Simulation summary

CdZnS2 (R3m)
functional: DFT (PBEsol)
volume per atom: 22.2 Å³ per atom